Computed values

| formula | system | method | remark | result |
|---|---|---|---|---|
| [MoO₃(C₃H₂O₄)(H₂O)]²⁻(aq) + C₃H₄O₄(aq) ⇌ [MoO₂(C₃H₂O₄)(C₃H₃O₄)(OH)]²⁻(aq) + H₂O | ligand, in any protonation state: malonate | PBE0-D3(BJ)/SMD//B3LYP-D4 with no outer waters | not checked against measurements, and ωB97M-V/SMD's mean absolute error on binding constants is 9.3 log units | log10(Keq) at T = 25 °C 6.2 |
| substitution step from [Hf(OH)₄(H₂O)₂] + C₄H₇NO₄ to [Hf(C₄H₅NO₄)(OH)₂(H₂O)₃] + H₂O in water | ligand, in any protonation state: iminodiacetate | LC-ωPBE-D3(BJ)/SMD//B3LYP-D4 with no outer waters | not checked against measurements, and ωB97M-V/SMD's mean absolute error on binding constants is 9.3 log units | log10(Keq) at T = 25 °C 10.9 |
| formation of [TeO(H₂PO₄)₂(OH)₃]⁻ and H₂O from [Te(HPO₄)(OH)₅]⁻ and H₃PO₄ in aqueous media | ligand, in any protonation state: phosphate | ωB97M-V/SMD//B3LYP-D4 with no outer waters | not checked against measurements, and ωB97M-V/SMD's mean absolute error on binding constants is 9.3 log units | log10(Keq) at T = 25 °C 1.3; standard Gibbs free energy of reaction at 25 °C -7.1 kJ mol⁻¹ |
| [Mo(OH)₄(H₂O)₂](aq) + C₆H₆O₂ ⇌ [Mo(C₆H₄O₂)(OH)₂(H₂O)₂](aq) + 2 H₂O | ligand, in any protonation state: catecholate | r2SCAN-D4/SMD//B3LYP-D4 with 12 explicit outer waters | not checked against measurements, and ωB97M-V/SMD's mean absolute error on binding constants is 2.5 log units | log10(Keq) at T = 25 °C 7.6 |
| the aqueous equilibrium [ReO3(OH)(H2O)] + C6H8O7 ⇌ [ReO2(C6H6O7)(OH)(H2O)] + H2O | ligand, in any protonation state: citrate | ωB97M-V/C-PCM//B3LYP-D4 with no outer waters | not checked against measurements, and ωB97M-V/SMD's mean absolute error on binding constants is 9.3 log units | log10(Keq) at T = 25 °C -1.3 |